Calculated properties

- 4H-SiC in P6₃mc, #186, substitutional F on the C site (F_C), at the h site of C, total magnetic moment 1 μ_B for q = 0 and 0 μ_B for q = -1, metastable configuration for q = 0: r²SCAN (remark: from an extrapolated curve; such barriers missed their lab check, and real ones can be far lower) ΔEb for hole capture, q = -1 (classical, from potential energy curves along the configuration coordinate) 2.26 eV
- monoclinic HfO₂ in P2₁/c, #14, substitutional Ni on the Hf site (Ni_Hf), total magnetic moment 1 μB for q = -1 and 2 μB for q = -2: HISS (remark: the spin is unsure; the host also self-traps holes; such barriers missed their lab check, and real ones can be far lower) ΔEb for hole capture, q = -2 (classical, from potential energy curves along the configuration coordinate) 0.10 eV, Marcus barrier for hole capture in charge state -2 0.03 eV
- α-quartz SiO2 in P3221, Hf on Si's site next to a vacancy of O, net spin 0 μB at charge +2 and 1 μB at charge +1, in a metastable form at charge +2: DD-r2SCAN (remark: one charge is never the lowest (negative U); one vibration describes it poorly; such barriers missed their lab check, and real ones can be far lower) ΔEb for hole capture, q = +1 (classical, from potential energy curves along the configuration coordinate) 0.11 eV
- monoclinic ZrO₂ in P2₁/c, #14, H interstitial (Hᵢ), total magnetic moment 1 μB for q = 0 and 0 μB for q = -1, metastable configuration at q = 0: HSE06 (remark: one charge is never the lowest (negative U); such barriers missed their lab check, and real ones can be far lower) Eb,n (classical, CC diagram, q = 0 before capture) 0.13 eV, nonradiative electron capture barrier in the Marcus approximation, charge state 0 before capture 0.14 eV
- wurtzite GaN in P63mc, B on Ga's site next to a vacancy of Ga, net spin 1 μB at charge -2 and 0 μB at charge -3: HSE06 (remark: the carrier changes its orbital on the way; such barriers missed their lab check, and real ones can be far lower) Eb,n (classical, CC diagram, q = -2 before capture) 0.01 eV, nonradiative electron capture barrier in the Marcus approximation, charge state -2 before capture 0.02 eV, Marcus barrier for hole capture in charge state -3 0.96 eV
- InGaZnO4 in P2/m, Os on Ga's site, with its cations ordered, net spin 2 μB at charge +1 and 3 μB at charge 0: HISS (remark: a lower electronic state was found; such barriers missed their lab check, and real ones can be far lower) Eb,n (classical, CC diagram, q = +1 before capture) 0.06 eV, nonradiative electron capture barrier in the Marcus approximation, charge state +1 before capture 0.05 eV, ΔEb for hole capture, q = 0 (classical, from potential energy curves along the configuration coordinate) 0.85 eV, Marcus barrier for hole capture in charge state 0 0.64 eV
- diamond cubic Si, vacancy neighboring the O interstitial (V_Si–Oᵢ), total magnetic moment 0 μB for q = 0 and 1 μB for q = -1: HSE06 (remark: from an extrapolated curve; such barriers missed their lab check, and real ones can be far lower) Eb,n (classical, CC diagram, q = 0 before capture) 0.01 eV
- zinc-blende ZnSe in F4̄3m, #216, substitutional Ni on the Zn site (Ni_Zn), total magnetic moment 2 μB for q = 0 and 1 μB for q = -1: r²SCAN (remark: such barriers missed their lab check, and real ones can be far lower) Eb,n (classical, CC diagram, q = 0 before capture) 0.04 eV, nonradiative electron capture barrier in the Marcus approximation, charge state 0 before capture 0.04 eV, Marcus barrier for hole capture in charge state -1 2.25 eV
- β-Ga2O3 in C2/m, interstitial N, net spin 2 μB at charge +1 and 1 μB at charge 0, in a metastable form at charge +1: DD-r2SCAN (remark: the host also self-traps holes; such barriers missed their lab check, and real ones can be far lower) ΔEb for hole capture, q = 0 (classical, from potential energy curves along the configuration coordinate) 0.47 eV, Marcus barrier for hole capture in charge state 0 0.29 eV
- Si2N2O in Cmc21, interstitial H, net spin 1 μB at charge 0 and 0 μB at charge -1: HISS (remark: one charge is never the lowest (negative U); one vibration describes it poorly; such barriers missed their lab check, and real ones can be far lower) Eb,n (classical, CC diagram, q = 0 before capture) 1.03 eV, nonradiative electron capture barrier in the Marcus approximation, charge state 0 before capture 0.11 eV, ΔEb for hole capture, q = -1 (classical, from potential energy curves along the configuration coordinate) 0.72 eV, Marcus barrier for hole capture in charge state -1 0.18 eV
- hafnon (HfSiO₄), Si vacancy (V_Si), total magnetic moment 1 μB for q = -3 and 0 μB for q = -4, metastable configuration at q = -4: DD-r2SCAN (remark: one charge is never the lowest (negative U); such barriers missed their lab check, and real ones can be far lower) Eb,n (classical, CC diagram, q = -3 before capture) 1.38 eV, nonradiative electron capture barrier in the Marcus approximation, charge state -3 before capture 1.20 eV, Marcus barrier for hole capture in charge state -4 0.68 eV
- HfZrO4 in Pc, Cu on Hf's site, net spin 1 μB at charge -2 and 0 μB at charge -3: HSE06 (remark: such barriers missed their lab check, and real ones can be far lower) Eb,n (classical, CC diagram, q = -2 before capture) 0.14 eV, nonradiative electron capture barrier in the Marcus approximation, charge state -2 before capture 0.04 eV
- A-type La₂O₃, O vacancy (V_O), O site surrounded by 4 La atoms averaging 2.39 Å away, m_tot(q = +2) = 0 μB, m_tot(q = +1) = 1 μB, q = +1 not in its ground-state configuration: r²SCAN (remark: the host also self-traps holes; such barriers missed their lab check, and real ones can be far lower) ΔEb for hole capture, q = +1 (classical, from potential energy curves along the configuration coordinate) 1.34 eV, Marcus barrier for hole capture in charge state +1 1.02 eV
- β-Si₃N₄, substitutional Sb on the N site (Sb_N), on N bonded to 3 Si at 1.74 Å on average, magnetization 1 μB per cell at charge +1 and 0 μB per cell at charge 0: DD-r2SCAN (remark: it has rearranged away from the named sites; one charge is never the lowest (negative U); from an extrapolated curve; such barriers missed their lab check, and real ones can be far lower) ΔEb for hole capture, q = 0 (classical, from potential energy curves along the configuration coordinate) 0.54 eV
- bixbyite In₂O₃ in Ia3̄, #206, substitutional Sc on the In site (Sc_In), on In bonded to 6 O at 2.19 Å on average, magnetization 1 μB per cell at charge +1 and 0 μB per cell at charge 0: HSE06 (remark: such barriers missed their lab check, and real ones can be far lower) Eb,n (classical, CC diagram, q = +1 before capture) 0.29 eV
- alpha-Al2O3 in R-3c, S on O's site, net spin 0 μB at charge +4 and 1 μB at charge +3: r²SCAN (remark: it has rearranged away from the named sites; one charge is never the lowest (negative U); an unsure charge correction; the carrier changes its orbital on the way; from an extrapolated curve; such barriers missed their lab check, and real ones can be far lower) Eb,n (classical, CC diagram, q = +4 before capture) 0.72 eV
- zinc-blende InP in F4̄3m, #216, P vacancy (V_P), total magnetic moment 0 μB for q = +1 and 1 μB for q = 0: HISS (remark: one charge is never the lowest (negative U); such barriers missed their lab check, and real ones can be far lower) Eb,n (classical, CC diagram, q = +1 before capture) 0.02 eV, nonradiative electron capture barrier in the Marcus approximation, charge state +1 before capture 0.02 eV, ΔEb for hole capture, q = 0 (classical, from potential energy curves along the configuration coordinate) 1.90 eV, Marcus barrier for hole capture in charge state 0 0.63 eV
- zinc-blende GaAs in F4̄3m, #216, As vacancy (V_As), total magnetic moment 0 μB for q = +3 and 1 μB for q = +2: r²SCAN (remark: one charge is never the lowest (negative U); one charge would lose its carrier to a band; such barriers missed their lab check, and real ones can be far lower) ΔEb for hole capture, q = +2 (classical, from potential energy curves along the configuration coordinate) 0.11 eV, Marcus barrier for hole capture in charge state +2 0.11 eV